Computed values

| formula | symmetry | system | method | adsorption energy of whole H2 in r2SCAN [eV] |
|---|---|---|---|---|
| rhombohedral Gd6WO12 (0001) | R-3 | - | r2SCAN | -0.10 |
| hexagonal Pd6Ge2Te (10-11) | P-62m | - | r2SCAN | -0.29 |
| Rh6RuTe8 | P-3m1 | (10-10) surface | r2SCAN | -0.54 |
| orthorhombic Ru3BiSb5 (310) | Pmn2_1 | - | r2SCAN | -0.74 |